DFT results

r2SCAN + Boltzmann transport gives Ti3B4 [Immm] (remark: this method missed its lab check) a phonon-limited resistivity at 373 K (along a) of 11.7 μΩ cm, a phonon-limited resistivity at 373 K (along b) of 23.8 μΩ cm, a phonon-limited resistivity at 373 K (along c) of 26.4 μΩ cm and a phonon-limited resistivity at 373 K (averaged over directions) of 18.1 μΩ cm.
r2SCAN + Boltzmann transport gives Ni2CaP2 [I4/mmm] (remark: this method missed its lab check) a phonon-limited resistivity at 373 K (along a) of 23.5 μΩ cm, a phonon-limited resistivity at 373 K (along c) of 12.4 μΩ cm and a phonon-limited resistivity at 373 K (averaged over directions) of 18.1 μΩ cm.
r2SCAN + Boltzmann transport gives Ag2CaGe2 [I4/mmm] (remark: this method missed its lab check) a phonon-limited resistivity at 373 K (along a) of 18.0 μΩ cm, a phonon-limited resistivity at 373 K (along c) of 10.6 μΩ cm and a phonon-limited resistivity at 373 K (averaged over directions) of 14.6 μΩ cm.
RPBE + Boltzmann transport gives AgPt5Si [P4/mmm] (remark: the same calculation in r2SCAN missed its lab check) a phonon-limited resistivity at 373 K (along a) of 17.9 μΩ cm, a phonon-limited resistivity at 373 K (along c) of 22.4 μΩ cm and a phonon-limited resistivity at 373 K (averaged over directions) of 19.2 μΩ cm.
RPBE + Boltzmann transport gives B19 RhMo [Pmma] (remark: the same calculation in r2SCAN missed its lab check; the phonons aren't converged; the lattice has imaginary phonons at 295 K in one or more functionals) a phonon-limited resistivity at 373 K (along a) of 18.6 μΩ cm, a phonon-limited resistivity at 373 K (along b) of 15.3 μΩ cm, a phonon-limited resistivity at 373 K (along c) of 17.6 μΩ cm and a phonon-limited resistivity at 373 K (averaged over directions) of 17.1 μΩ cm.
RPBE + Boltzmann transport predicts that Pt8Ti [I4/mmm] (remark: the same calculation in r2SCAN missed its lab check) has a phonon-limited resistivity at 373 K (along a) of 17.3 μΩ cm, a phonon-limited resistivity at 373 K (along c) of 15.3 μΩ cm and a phonon-limited resistivity at 373 K (averaged over directions) of 16.6 μΩ cm.
RPBE + Boltzmann transport predicts that γ-TiCu [P4/nmm] (remark: the same calculation in r2SCAN missed its lab check) has a phonon-limited resistivity at 373 K (along a) of 22.2 μΩ cm, a phonon-limited resistivity at 373 K (along c) of 31.1 μΩ cm and a phonon-limited resistivity at 373 K (averaged over directions) of 24.5 μΩ cm.
RPBE + Boltzmann transport predicts that Al3Pt2 [P-3m1] (remark: the same calculation in r2SCAN missed its lab check) has a phonon-limited resistivity at 373 K (along a) of 7.59 μΩ cm, a phonon-limited resistivity at 373 K (along c) of 13.5 μΩ cm and a phonon-limited resistivity at 373 K (averaged over directions) of 8.89 μΩ cm.